Computed values

reaction 7/12 WSi2(s) + SiH3N(CH3)2(g) → 1/4 Si3N4(s) + 17/12 SiC(s) + 7/12 WC(s) + 9/2 H2(g) | r2SCAN+rVV10//rev-vdW-DF2 (remark: not checked against measurements) | electronic energy of reaction: -1.62 eV | Gibbs free energy of reaction at 200 °C and 1 bar partial pressure of each gas: -3.89 eV | Gibbs free energy of reaction at 300 °C and 1 bar partial pressure of each gas: -4.21 eV | Gibbs free energy of reaction at 400 °C and 1 bar partial pressure of each gas: -4.55 eV
MoF6(g) + 3 H2(g) → Mo(s) + 6 HF(g) | optB88-vdW//rev-vdW-DF2 (remark: this method missed its lab check, putting depositions too far uphill) | electronic energy of reaction: 1.88 eV | Gibbs free energy of reaction at 200 °C and 1 bar partial pressure of each gas: 0.67 eV | Gibbs free energy of reaction at 300 °C and 1 bar partial pressure of each gas: 0.34 eV | Gibbs free energy of reaction at 400 °C and 1 bar partial pressure of each gas: 0.02 eV
the reaction Ni(PF3)4(g) + 1/3 Si3H8(g) → NiSi(s) + 4 PF3(g) + 4/3 H2(g) | optB88-vdW//rev-vdW-DF2 (remark: this method missed its lab check, putting depositions too far uphill) | electronic energy of reaction: 0.79 eV | Gibbs free energy of reaction at 200 °C and 1 bar partial pressure of each gas: -2.19 eV | Gibbs free energy of reaction at 300 °C and 1 bar partial pressure of each gas: -2.75 eV | Gibbs free energy of reaction at 400 °C and 1 bar partial pressure of each gas: -3.30 eV
reaction RuH2(PF3)4(g) + 1/4 (CH3)3CNH2(g) → Ru(s) + 4 PF3(g) + CH4(g) + 1/4 NH3(g) | rev-vdW-DF2 (remark: this method missed its lab check, putting depositions too far uphill) | electronic energy of reaction: 1.48 eV | Gibbs free energy of reaction at 200 °C and 1 bar partial pressure of each gas: -1.65 eV | Gibbs free energy of reaction at 300 °C and 1 bar partial pressure of each gas: -2.26 eV | Gibbs free energy of reaction at 400 °C and 1 bar partial pressure of each gas: -2.86 eV
reaction Ni(acac)2(g) + 2/3 Si3H8(g) → NiSi2(s) + 3 C2H2(g) + 4 CO(g) + 20/3 H2(g), acac: acetylacetonate | r2SCAN+rVV10//rev-vdW-DF2 (remark: this method missed its lab check, putting depositions too far uphill) | electronic energy of reaction: 13.04 eV | Gibbs free energy of reaction at 200 °C and 1 bar partial pressure of each gas: 3.60 eV | Gibbs free energy of reaction at 300 °C and 1 bar partial pressure of each gas: 1.95 eV | Gibbs free energy of reaction at 400 °C and 1 bar partial pressure of each gas: 0.29 eV
reaction 2 CuAl2(s) + Al(CH3)2Cl(g) → 2/3 Al4C3(s) + 1/3 AlCl3(s) + 2 CuAl(s) + 3 H2(g) | r2SCAN+rVV10//rev-vdW-DF2 (remark: this method missed its lab check, putting depositions too far uphill) | electronic energy of reaction: -0.48 eV | Gibbs free energy of reaction at 200 °C and 1 bar partial pressure of each gas: -1.47 eV | Gibbs free energy of reaction at 300 °C and 1 bar partial pressure of each gas: -1.56 eV | Gibbs free energy of reaction at 400 °C and 1 bar partial pressure of each gas: -1.67 eV
net ALD reaction Mo(PF3)6(g) + 2 SiH2I2(g) → MoSi2(s) + 4 HI(g) + 6 PF3(g) | RPBE//rev-vdW-DF2 (remark: this method missed its lab check, putting depositions too far uphill) | electronic energy of reaction: 2.90 eV | Gibbs free energy of reaction at 200 °C and 1 bar partial pressure of each gas: -2.68 eV | Gibbs free energy of reaction at 300 °C and 1 bar partial pressure of each gas: -3.72 eV | Gibbs free energy of reaction at 400 °C and 1 bar partial pressure of each gas: -4.74 eV
the reaction Rh(C2H4)2(acac)(g) + 43/4 O2(g) → Rh(s) + 7 CO2(g) + 2 CO(g) + 15/2 H2O(g), acac: acetylacetonate | RPBE//rev-vdW-DF2 (remark: this method missed its lab check, putting depositions too far uphill) | electronic energy of reaction: -42.46 eV | Gibbs free energy of reaction at 200 °C and 1 bar partial pressure of each gas: -45.47 eV | Gibbs free energy of reaction at 300 °C and 1 bar partial pressure of each gas: -46.12 eV | Gibbs free energy of reaction at 400 °C and 1 bar partial pressure of each gas: -46.76 eV
the reaction 2 Ru(dmbd)(CO)3(g) + 3 SiHCl3(g) → Ru2Si3(s) + 6 C2H2(g) + 6 CO(g) + H2(g) + 9 HCl(g), dmbd: 2,3-dimethylbutadiene | RPBE//rev-vdW-DF2 (remark: this method missed its lab check, putting depositions too far uphill) | electronic energy of reaction: 22.58 eV | Gibbs free energy of reaction at 200 °C and 1 bar partial pressure of each gas: 9.13 eV | Gibbs free energy of reaction at 300 °C and 1 bar partial pressure of each gas: 6.69 eV | Gibbs free energy of reaction at 400 °C and 1 bar partial pressure of each gas: 4.25 eV
conversion of TiBr4(g) + Si3H8(g) into TiSi(s) + 2 SiBr2(g) + 4 H2(g) | optB88-vdW//rev-vdW-DF2 (remark: this method missed its lab check, putting depositions too far uphill) | electronic energy of reaction: 2.83 eV | Gibbs free energy of reaction at 200 °C and 1 bar partial pressure of each gas: 0.39 eV | Gibbs free energy of reaction at 300 °C and 1 bar partial pressure of each gas: -0.07 eV | Gibbs free energy of reaction at 400 °C and 1 bar partial pressure of each gas: -0.53 eV
reaction Ru(CO)5(g) + 2 [Al(CH3)2Cl]2(g) → RuAl2(s) + 2 Al(CH3)Cl2(g) + 5 CO(g) + 6 CH3(g) | optB88-vdW//rev-vdW-DF2 (remark: this method missed its lab check, putting depositions too far uphill) | electronic energy of reaction: 15.08 eV | Gibbs free energy of reaction at 200 °C and 1 bar partial pressure of each gas: 7.34 eV | Gibbs free energy of reaction at 300 °C and 1 bar partial pressure of each gas: 5.92 eV | Gibbs free energy of reaction at 400 °C and 1 bar partial pressure of each gas: 4.52 eV
reaction Co(CO)3(NO)(g) + 6 SiH2Cl2(g) → CoSi2(s) + 4 SiHCl3(g) + 3 CO(g) + 4 H2(g) + NO(g) | RPBE//rev-vdW-DF2 (remark: this method missed its lab check, putting depositions too far uphill) | electronic energy of reaction: 2.25 eV | Gibbs free energy of reaction at 200 °C and 1 bar partial pressure of each gas: -0.75 eV | Gibbs free energy of reaction at 300 °C and 1 bar partial pressure of each gas: -1.30 eV | Gibbs free energy of reaction at 400 °C and 1 bar partial pressure of each gas: -1.86 eV
the reaction 3 Ir(CH2CHCH2)(CO)3(g) + SiHCl3(g) + 5/2 H2(g) → Ir3Si(s) + 3 CH3CHCH2(g) + 9 CO(g) + 3 HCl(g) | RPBE//rev-vdW-DF2 (remark: this method missed its lab check, putting depositions too far uphill) | electronic energy of reaction: 4.48 eV | Gibbs free energy of reaction at 200 °C and 1 bar partial pressure of each gas: -1.75 eV | Gibbs free energy of reaction at 300 °C and 1 bar partial pressure of each gas: -2.99 eV | Gibbs free energy of reaction at 400 °C and 1 bar partial pressure of each gas: -4.20 eV
reaction NbI5(g) + 13/4 SiH3N(CH3)2(g) → NbSi2(s) + 5/4 SiI4(g) + 13/4 CH3NCH2(g) + 13/2 H2(g), per NbI5 consumed | optB88-vdW//rev-vdW-DF2 (remark: this method missed its lab check, putting depositions too far uphill) | electronic energy of reaction: 3.36 eV | Gibbs free energy of reaction at 200 °C and 1 bar partial pressure of each gas: -1.23 eV | Gibbs free energy of reaction at 300 °C and 1 bar partial pressure of each gas: -2.02 eV | Gibbs free energy of reaction at 400 °C and 1 bar partial pressure of each gas: -2.83 eV
reaction 2 Ir(CH2CHCH2)(CO)3(g) + 9 Al(CH3)3(g) → Ir2Al9(s) + 33/2 C2H2(g) + 6 CO(g) + 29 H2(g) | r2SCAN+rVV10//rev-vdW-DF2 (remark: this method missed its lab check, putting depositions too far uphill) | electronic energy of reaction: 52.17 eV | Gibbs free energy of reaction at 200 °C and 1 bar partial pressure of each gas: 23.37 eV | Gibbs free energy of reaction at 300 °C and 1 bar partial pressure of each gas: 18.63 eV | Gibbs free energy of reaction at 400 °C and 1 bar partial pressure of each gas: 13.83 eV
reaction of Ir(CH2CHCH2)3(g) with 18 H2O(g) to give Ir(s), 9 CO2(g) and 51/2 H2(g) | rev-vdW-DF2 (remark: this method missed its lab check, putting depositions too far uphill) | electronic energy of reaction: 7.09 eV | Gibbs free energy of reaction at 200 °C and 1 bar partial pressure of each gas: -5.28 eV | Gibbs free energy of reaction at 300 °C and 1 bar partial pressure of each gas: -6.92 eV | Gibbs free energy of reaction at 400 °C and 1 bar partial pressure of each gas: -8.64 eV
reaction Co(EtCp)2(g) → Co(s) + 5/3 cyclo[C(CHCH3)CHCHCHCH](g) + 7/6 C2H4(g) | r2SCAN+rVV10//rev-vdW-DF2 (remark: this method missed its lab check, putting depositions too far uphill) | electronic energy of reaction: 2.32 eV | Gibbs free energy of reaction at 200 °C and 1 bar partial pressure of each gas: 0.65 eV | Gibbs free energy of reaction at 300 °C and 1 bar partial pressure of each gas: 0.33 eV | Gibbs free energy of reaction at 400 °C and 1 bar partial pressure of each gas: 0.02 eV
reaction Co(tmeda)Cl2(g) + SiCl4(g) + 3 H2(g) → CoSi(s) + tmeda(g) + 6 HCl(g), tmeda: tetramethylethylenediamine | r2SCAN+rVV10//rev-vdW-DF2 (remark: this method missed its lab check, putting depositions too far uphill) | electronic energy of reaction: 3.60 eV | Gibbs free energy of reaction at 200 °C and 1 bar partial pressure of each gas: 2.06 eV | Gibbs free energy of reaction at 300 °C and 1 bar partial pressure of each gas: 1.75 eV | Gibbs free energy of reaction at 400 °C and 1 bar partial pressure of each gas: 1.45 eV
reaction 13/3 AlH3(N(CH3)3)(g) + TiBr4(g) → Al3Ti(s) + 4/3 AlBr3(g) + 13/3 N(CH3)3(g) + 13/2 H2(g) | RPBE//rev-vdW-DF2 (remark: this method missed its lab check, putting depositions too far uphill) | electronic energy of reaction: -1.58 eV | Gibbs free energy of reaction at 200 °C and 1 bar partial pressure of each gas: -5.69 eV | Gibbs free energy of reaction at 300 °C and 1 bar partial pressure of each gas: -6.49 eV | Gibbs free energy of reaction at 400 °C and 1 bar partial pressure of each gas: -7.29 eV
reaction Pt(CH3)2(CO)2(g) + SiH4(g) → PtSi(s) + 2 CO(g) + 2 H2(g) + 2 CH3(g) | RPBE//rev-vdW-DF2 (remark: this method missed its lab check, putting depositions too far uphill) | electronic energy of reaction: 2.76 eV | Gibbs free energy of reaction at 200 °C and 1 bar partial pressure of each gas: -0.08 eV | Gibbs free energy of reaction at 300 °C and 1 bar partial pressure of each gas: -0.59 eV | Gibbs free energy of reaction at 400 °C and 1 bar partial pressure of each gas: -1.10 eV
the reaction 1/5 Mo3Si(s) + MoCl4(g) → 8/5 MoCl2(s) + 1/5 SiCl4(g) | r2SCAN+rVV10//rev-vdW-DF2 (remark: this method missed its lab check, putting depositions too far uphill) | electronic energy of reaction: -2.20 eV | Gibbs free energy of reaction at 200 °C and 1 bar partial pressure of each gas: -1.19 eV | Gibbs free energy of reaction at 300 °C and 1 bar partial pressure of each gas: -0.99 eV | Gibbs free energy of reaction at 400 °C and 1 bar partial pressure of each gas: -0.80 eV
reaction 8/3 RhAl(s) + Rh(acac)(CO)2(g) → 4/3 Al2O3(s) + 11/3 Rh(s) + 21/4 C(s) + 7/4 CH4(g), acac: acetylacetonate | r2SCAN+rVV10//rev-vdW-DF2 (remark: this method missed its lab check, putting depositions too far uphill) | electronic energy of reaction: -11.25 eV | Gibbs free energy of reaction at 200 °C and 1 bar partial pressure of each gas: -10.84 eV | Gibbs free energy of reaction at 300 °C and 1 bar partial pressure of each gas: -10.74 eV | Gibbs free energy of reaction at 400 °C and 1 bar partial pressure of each gas: -10.62 eV
reaction 3 Rh(acac)3(g) + 8 SiH3Cl(g) → Rh3Si4(s) + 9 CH3CCH(g) + 4 SiCl2(g) + 63/8 CH2CO(g) + 9/4 CO2(g) + 12 H2(g) + 45/8 H2O(g), acac: acetylacetonate | RPBE//rev-vdW-DF2 (remark: this method missed its lab check, putting depositions too far uphill) | electronic energy of reaction: 21.71 eV | Gibbs free energy of reaction at 200 °C and 1 bar partial pressure of each gas: -3.02 eV | Gibbs free energy of reaction at 300 °C and 1 bar partial pressure of each gas: -7.61 eV | Gibbs free energy of reaction at 400 °C and 1 bar partial pressure of each gas: -12.18 eV
reaction Ta(N(CH3)2)5(g) + 2 SiHCl3(g) → TaSi2(s) + 5 HCN(g) + 1/2 H2(g) + 5 CH4(g) + 6 HCl(g) | r2SCAN+rVV10//rev-vdW-DF2 (remark: this method missed its lab check, putting depositions too far uphill) | electronic energy of reaction: 11.55 eV | Gibbs free energy of reaction at 200 °C and 1 bar partial pressure of each gas: 0.88 eV | Gibbs free energy of reaction at 300 °C and 1 bar partial pressure of each gas: -1.07 eV | Gibbs free energy of reaction at 400 °C and 1 bar partial pressure of each gas: -3.01 eV